First-principles data

Formula	Space group	Theory	Remark	Result
VCrIr3Fe3	P-6m2	PBEsol	doubtful: two programs disagree under PBEsol	spin polarisation of the electronic states near the Fermi level -28.38 %; largest single-site spin moment (m_max) 1.019 μ_B
Ba2HfMnO6	Fm-3m	PET-OMat-S (machine-learned potential)	not the ground state	average volume per atom 13 Å³ per atom